Br* on Mo(110) with 5.3 pre-adsorbed I* per nm², cell cross-section 1.12 nm^2 by rev-vdW-DF2 (remark: the layer rearranges into a higher form than its reference, and a lower one may exist) => shortest bond from adsorbate Br to surface Mo 2.56 Å